DFT results

Calculations on La₂RhZn₄Ga₃ (P4̄m2) with r²SCAN yield an imaginary part of the interband dielectric function at 0.5 eV of 64, an imaginary part of the interband dielectric function at 0.75 eV of 53, an imaginary part of the interband dielectric function at 1 eV of 35, an imaginary part of the interband dielectric function at 1.25 eV of 32, an imaginary part of the interband dielectric function at 1.5 eV of 29 and an imaginary part of the interband dielectric function at 2 eV of 20.
Calculations on SrPdIn₂Sn (I4mm) with r²SCAN yield an imaginary part of the interband dielectric function at 3 eV of 11 and an imaginary part of the interband dielectric function at 5 eV of 5.0.
With r²SCAN, we obtain for Sc3Zn2Ga (P4/mmm) an imaginary part of the interband dielectric function at 0.5 eV of 9.9, an imaginary part of the interband dielectric function at 0.75 eV of 4.5, an imaginary part of the interband dielectric function at 1 eV of 10, an imaginary part of the interband dielectric function at 1.25 eV of 23, an imaginary part of the interband dielectric function at 1.5 eV of 28 and an imaginary part of the interband dielectric function at 2 eV of 22.
With r²SCAN, we obtain for Zr₃CTe₃ (P2₁/m) an imaginary part of the interband dielectric function at 0.5 eV of 24, an imaginary part of the interband dielectric function at 0.75 eV of 15, an imaginary part of the interband dielectric function at 1 eV of 13, an imaginary part of the interband dielectric function at 1.25 eV of 14, an imaginary part of the interband dielectric function at 1.5 eV of 14 and an imaginary part of the interband dielectric function at 2 eV of 12.